We ran DFT-HSE06 on interstitial tantalum in 4H-silicon carbide (space group P6_3mc, no. 186) (4H polytype, charge +2, spin 1/2, about Cs symmetry, nucleus: Si with 4 C at 1.84 to 2.01 Å and 1 Ta at 2.51 Å, 2.51 Å from the atom with the most spin, mean of 2 alike) (remark: the isotropic part lacks core polarization) and found that its ²⁹Si A-tensor principal component of least magnitude is 13.2 MHz, its middle principal silicon-29 HFC value by magnitude is 16.7 MHz and its largest-magnitude principal value of the ²⁹Si hyperfine tensor is 18.1 MHz.